## monoclinic ZrO2 (space group P2_1/c), Ca-Cl pair (Ca_{Zr}–Cl_{O}), charge -2, spin 1/2, on the O site with 3 Zr at a mean 2.09 Å, about C1 symmetry, nucleus: O with 4 Zr at 2.16 to 2.29 Å, 3.75 Å from the atom with the most spin
r²SCAN on HSE06 geometries results
remark: in a test radical the isotropic part was over 25% off the all-electron value
a_iso(¹⁷O): -2.72 MHz
¹⁷O dipolar hyperfine coupling T (A∥ = a_iso + 2T): -2.48 MHz

## HfO2 (space group Pca2_1), Si-Zr pair (Si_{Hf}–Zr_{Hf}), charge -1, spin 1/2, about C1 symmetry, nucleus: O with 1 Zr at 2.08 Å and 2 Hf at 2.08 to 2.19 Å, 2.56 Å from the atom with the most spin
DD-PBE0 on HSE06 geometries results
remark: the electron may be partly the host's own
a_iso(¹⁷O): -24.8 MHz
¹⁷O dipolar hyperfine coupling T (A∥ = a_iso + 2T): -3.43 MHz
¹⁷O quadrupole coupling constant: 1.44 MHz
Voronoi atomic spin population ρ: 0.035 electrons

## ZrSiO4 (space group I41/amd), vacancy of O next to a vacancy of O, charge +1, spin 1/2, about C2v symmetry, nucleus: O with 1 Si at 1.63 Å and 2 Zr at 2.16 to 2.24 Å, 3.52 Å from the atom with the most spin, mean of 4 alike
HSE results
a_iso(¹⁷O): -2.91 MHz
¹⁷O dipolar hyperfine coupling T (A∥ = a_iso + 2T): -1.49 MHz
¹⁷O quadrupole coupling constant: -2.49 MHz
ηQ: 0.76
Voronoi atomic spin population ρ: 0.018 electrons
p-orbital spin population in the atom's PAW sphere: 0.006 electrons

## MgO, Ga-N pair (Ga_{Mg}–N_{O}), charge +1, spin 1/2, about C2v symmetry, nucleus: O with 1 Ga at 2.06 Å and 5 Mg at 2.11 to 2.18 Å, 2.88 Å from the atom with the most spin, mean of 4 alike
HSE results
a_iso(¹⁷O): -0.33 MHz
¹⁷O dipolar hyperfine coupling T (A∥ = a_iso + 2T): -2.11 MHz
¹⁷O quadrupole coupling constant: -2.26 MHz
ηQ: 0.05
Voronoi atomic spin population ρ: 0.009 electrons
p-orbital spin population in the atom's PAW sphere: 0.009 electrons

## alpha-quartz SiO2 (space group P3221), As on Si's site next to Zr on Si's site, charge 0, spin 1/2, about C1 symmetry, nucleus: O with 1 Si at 1.63 Å, 1 As at 1.86 Å and 1 Zr at 2.84 Å, 1.86 Å from the atom with the most spin
HSE results
remark: this charge is never the stable one
a_iso(¹⁷O): -124 MHz
¹⁷O dipolar hyperfine coupling T (A∥ = a_iso + 2T): -38.7 MHz
¹⁷O quadrupole coupling constant: -5.78 MHz
ηQ: 0.75
Voronoi atomic spin population ρ: 0.225 electrons
site-projected net spin of s character (PAW sphere): 0.015 electrons

## beta-Ga2O3 (space group C2/m), Ca on Ga's site, charge 0, spin 1/2, on the Ga site with 6 O at a mean 2.00 Å, about C1 symmetry, nucleus: O with 3 Ga at 1.84 to 1.97 Å, 2.81 Å from the atom with the most spin
r²SCAN on HSE06 geometries results
remark: in a test radical the isotropic part was over 25% off the all-electron value
a_iso(¹⁷O): -17.5 MHz
¹⁷O dipolar hyperfine coupling T (A∥ = a_iso + 2T): -15.4 MHz

## alpha-Al2O3 (space group R-3c), C on Al's site next to Zn on Al's site, charge +1, spin 1/2, about C1 symmetry, nucleus: O with 4 Al at 1.87 to 2.02 Å, 2.53 Å from the atom with the most spin
PBEsol on HSE06 geometries results
a_iso(¹⁷O): -7.98 MHz
¹⁷O dipolar hyperfine coupling T (A∥ = a_iso + 2T): -15.9 MHz
¹⁷O quadrupole coupling constant: 0.99 MHz
Voronoi atomic spin population ρ: 0.097 electrons

## ordered Hf0.5Zr0.5O2 (space group Pc), Mg-Ta pair (Mg_{Hf}–Ta_{Hf}), polar orthorhombic phase, Hf and Zr in alternate (001) planes, charge -2, spin 1/2, about C1 symmetry, nucleus: O with 1 Ta at 2.05 Å, 1 Zr at 2.13 Å and 1 Hf at 2.16 Å, 2.05 Å from the atom with the most spin
DD-PBE0 on HSE06 geometries results
a_iso(¹⁷O): 3.93 MHz
¹⁷O dipolar hyperfine coupling T (A∥ = a_iso + 2T): -3.26 MHz
¹⁷O quadrupole coupling constant: 2.55 MHz
Voronoi atomic spin population ρ: 0.039 electrons

## cassiterite (SnO2), Rh incorporated on the Sn sublattice, charge 0, spin 1/2, about D2h symmetry, nucleus: O with 1 Rh at 1.97 Å and 2 Sn at 2.10 Å, 1.97 Å from the atom with the most spin, mean of 2 alike
HSE results
a_iso(¹⁷O): -8.50 MHz
¹⁷O dipolar hyperfine coupling T (A∥ = a_iso + 2T): -16.9 MHz
¹⁷O quadrupole coupling constant: 5.83 MHz
ηQ: 0.68
Voronoi atomic spin population ρ: 0.096 electrons
site-projected net spin of s character (PAW sphere): 0.002 electrons

## cubic Y2O3 (space group Ia-3), N-vacancy pair (N_{O}–V_{Y}), charge +1, spin 1/2, on the Y site with 6 O at a mean 2.28 Å, about C1 symmetry, nucleus: O with 4 Y at 2.23 to 2.33 Å, 3.14 Å from the atom with the most spin
PBEsol on HSE06 geometries results
a_iso(¹⁷O): -1.96 MHz
¹⁷O dipolar hyperfine coupling T (A∥ = a_iso + 2T): -1.23 MHz
¹⁷O quadrupole coupling constant: -0.61 MHz
Voronoi atomic spin population ρ: 0.009 electrons

## α-quartz GeO2, Y incorporated on the Ge sublattice, charge +2, spin 3/2, about C1 symmetry, nucleus: O with 1 Ge at 1.79 Å, with the most spin
HSE results
remark: a lower, rearranged state exists; a state with opposed spins is lower; the ground state is unsure
a_iso(¹⁷O): -14.2 MHz
¹⁷O dipolar hyperfine coupling T (A∥ = a_iso + 2T): -45.2 MHz
¹⁷O quadrupole coupling constant: -14.7 MHz
ηQ: 0.78
Voronoi atomic spin population ρ: 0.999 electrons
site-projected net spin of s character (PAW sphere): 0.013 electrons

## Si2N2O (space group Cmc21), C on N's site next to C on N's site, charge 0, spin 1, about C1 symmetry, nucleus: O with 2 Si at 1.62 Å, 2.77 Å from the atom with the most spin
HSE results
a_iso(¹⁷O): -13.0 MHz
¹⁷O dipolar hyperfine coupling T (A∥ = a_iso + 2T): 1.19 MHz
¹⁷O quadrupole coupling constant: -5.06 MHz
ηQ: 0.15
Voronoi atomic spin population ρ: 0.030 electrons
site-projected net spin of s character (PAW sphere): 0.003 electrons

## hafnon (HfSiO4), Ni incorporated on the Hf sublattice, charge 0, spin 1, about C1 symmetry, nucleus: O with 1 Si at 1.61 Å, 1 Ni at 2.02 Å and 1 Hf at 2.08 Å, 2.02 Å from the atom with the most spin
DD-PBE0 on HSE06 geometries results
a_iso(¹⁷O): -19.9 MHz
¹⁷O dipolar hyperfine coupling T (A∥ = a_iso + 2T): -5.59 MHz
¹⁷O quadrupole coupling constant: -3.24 MHz
Voronoi atomic spin population ρ: 0.050 electrons

## ZnO, Cu-In pair (Cu_{Zn}–In_{Zn}), charge +1, spin 1/2, about C1 symmetry, nucleus: O with 1 Cu at 1.91 Å and 3 Zn at 1.96 to 1.99 Å, 1.91 Å from the atom with the most spin
PBEsol on HSE06 geometries results
a_iso(¹⁷O): -8.60 MHz
¹⁷O dipolar hyperfine coupling T (A∥ = a_iso + 2T): -13.9 MHz
¹⁷O quadrupole coupling constant: -1.44 MHz
Voronoi atomic spin population ρ: 0.084 electrons

## bixbyite In2O3, Mg-N pair (Mg_{In}–N_{O}), charge +2, spin 1, on the In site with 6 O at a mean 2.19 Å, about C1 symmetry, nucleus: O with 4 In at 2.16 to 2.23 Å, 2.84 Å from the atom with the most spin
HSE results
a_iso(¹⁷O): -4.31 MHz
¹⁷O dipolar hyperfine coupling T (A∥ = a_iso + 2T): -1.88 MHz
¹⁷O quadrupole coupling constant: -1.05 MHz
ηQ: 0.44
Voronoi atomic spin population ρ: 0.030 electrons
site-projected net spin of s character (PAW sphere): 0.001 electrons

## rutile TiO2 (space group P42/mnm), Pt on Ti's site, charge +2, spin 1, about C1 symmetry, nucleus: O with 3 Ti at 1.91 to 2.00 Å, 2.76 Å from the atom with the most spin
PBEsol on HSE06 geometries results
a_iso(¹⁷O): -2.15 MHz
¹⁷O dipolar hyperfine coupling T (A∥ = a_iso + 2T): -1.31 MHz
¹⁷O quadrupole coupling constant: 1.13 MHz
Voronoi atomic spin population ρ: 0.028 electrons